Calculated properties

When the initial uptake of trimethylaluminium after the inhibitor acetic acid (100 Pa; a full layer wherever it stays) on bare Cu(111) versus amorphous SiO2 with 4.1 OH per nm² (precursor at 10 Pa) is calculated with transition-state theory on rev-vdW-DF2//r²SCAN+rVV10 (no better than guessing on published processes) (remark: this method missed its lab check on sticking probabilities; first steps on ideal surfaces, not a film's selectivity; one patch of a glass that a learned potential made; the slab has a lower form; this approach missed its lab check on selectivity; uptake on Cu(111) is rough; uptake on SiO2 may be too low), the orders of magnitude by which uptake on Cu(111) is faster than on SiO2 at 150 °C is -1.3.